DFT results

[HSE06] hydrogen interstitial near the interface between orthorhombic HfO₂(100) and amorphous SiO₂, site in a-SiO₂ at 0.7 Å from interface no. 1, bound to 1 O in the +1 state and to 1 Si in the -1 state (remark: one site in one model; this method missed its lab check): E_t − E_V (+1/-1, o-HfO₂) = 4.10 eV, (+1/-1) CTL below the CBM of orthorhombic HfO₂ = 1.93 eV, E_t − E_v (+1/-1), a-SiO₂ = 4.64 eV, thermodynamic transition level (+1/-1), energy below the conduction band minimum of amorphous SiO₂ = 2.83 eV